compound & space group & theory & result \\
\hline
K2GeAs2 & #72 & r²SCAN+rVV10 & K root mean square displacement (1D RMSD) at 298 K 0.164 angstrom; Ge root mean square displacement (1D RMSD) at 298 K 0.116 angstrom; As root mean square displacement (1D RMSD) at 298 K 0.134 angstrom \\
Ba3TeO6 & #148 & r²SCAN & Ba root mean square displacement (1D RMSD) at 298 K 0.097 angstrom; Te root mean square displacement (1D RMSD) at 298 K 0.078 angstrom; O root mean square displacement (1D RMSD) at 298 K 0.110 angstrom \\
CuInW2O8 & #15 & r²SCAN & Cu root mean square displacement (1D RMSD) at 298 K 0.103 angstrom; In root mean square displacement (1D RMSD) at 298 K 0.071 angstrom; W root mean square displacement (1D RMSD) at 298 K 0.064 angstrom; O root mean square displacement (1D RMSD) at 298 K 0.083 angstrom \\
ScRu6P4 & #187 & r²SCAN & Sc root mean square displacement (1D RMSD) at 298 K 0.089 angstrom; Ru root mean square displacement (1D RMSD) at 298 K 0.061 angstrom; P root mean square displacement (1D RMSD) at 298 K 0.062 angstrom \\
Zn3Ga2Cr12S24 & #119 & r²SCAN & Zn root mean square displacement (1D RMSD) at 298 K 0.088 angstrom; Ga root mean square displacement (1D RMSD) at 298 K 0.079 angstrom; Cr root mean square displacement (1D RMSD) at 298 K 0.075 angstrom; S root mean square displacement (1D RMSD) at 298 K 0.078 angstrom \\
BaMnBiF & #129 & r²SCAN+rVV10 & Ba root mean square displacement (1D RMSD) at 298 K 0.102 angstrom; Mn root mean square displacement (1D RMSD) at 298 K 0.110 angstrom; Bi root mean square displacement (1D RMSD) at 298 K 0.101 angstrom; F root mean square displacement (1D RMSD) at 298 K 0.116 angstrom \\
Gd6WO12 & R-3 & r²SCAN & Gd root mean square displacement (1D RMSD) at 298 K 0.068 angstrom; W root mean square displacement (1D RMSD) at 298 K 0.057 angstrom; O root mean square displacement (1D RMSD) at 298 K 0.081 angstrom \\
MnCoGe & P3m1 & r²SCAN & Mn root mean square displacement (1D RMSD) at 298 K 0.079 angstrom; Co root mean square displacement (1D RMSD) at 298 K 0.088 angstrom; Ge root mean square displacement (1D RMSD) at 298 K 0.084 angstrom \\
CaFe2O4 & #63 & r²SCAN+U & Ca root mean square displacement (1D RMSD) at 298 K 0.074 angstrom; Fe root mean square displacement (1D RMSD) at 298 K 0.069 angstrom; O root mean square displacement (1D RMSD) at 298 K 0.073 angstrom \\
MgIn2HfO6 & #146 & r²SCAN & Mg root mean square displacement (1D RMSD) at 298 K 0.074 angstrom; In root mean square displacement (1D RMSD) at 298 K 0.065 angstrom; Hf root mean square displacement (1D RMSD) at 298 K 0.061 angstrom; O root mean square displacement (1D RMSD) at 298 K 0.074 angstrom \\
alpha-Sr3(PO4)2 & - & r²SCAN & Sr root mean square displacement (1D RMSD) at 298 K 0.092 angstrom; P root mean square displacement (1D RMSD) at 298 K 0.070 angstrom; O root mean square displacement (1D RMSD) at 298 K 0.101 angstrom \\
NaLuS2 & #166 & r²SCAN & Na root mean square displacement (1D RMSD) at 298 K 0.126 angstrom; Lu root mean square displacement (1D RMSD) at 298 K 0.083 angstrom; S root mean square displacement (1D RMSD) at 298 K 0.086 angstrom \\
Hf3Cu4Si2 & #189 & r²SCAN & Hf root mean square displacement (1D RMSD) at 298 K 0.064 angstrom; Cu root mean square displacement (1D RMSD) at 298 K 0.075 angstrom; Si root mean square displacement (1D RMSD) at 298 K 0.065 angstrom \\
In2(CN2)3 & #167 & r²SCAN & In root mean square displacement (1D RMSD) at 298 K 0.085 angstrom; C root mean square displacement (1D RMSD) at 298 K 0.095 angstrom; N root mean square displacement (1D RMSD) at 298 K 0.109 angstrom \\
Nb4AlC3 & P63/mmc & r²SCAN & Nb root mean square displacement (1D RMSD) at 298 K 0.050 angstrom; Al root mean square displacement (1D RMSD) at 298 K 0.086 angstrom; C root mean square displacement (1D RMSD) at 298 K 0.059 angstrom \\
CuMn2CrO6 & #1 & r²SCAN+U & Cu root mean square displacement (1D RMSD) at 298 K 0.071 angstrom; Mn root mean square displacement (1D RMSD) at 298 K 0.060 angstrom; Cr root mean square displacement (1D RMSD) at 298 K 0.058 angstrom; O root mean square displacement (1D RMSD) at 298 K 0.071 angstrom \\